1. LaNiBC in P4/nmm: r2SCAN density 6.60 g/cm³, energy above competing phases 59 meV/atom, cohesive energy 5.99 eV/atom, states at Fermi level 0.24 per eV per atom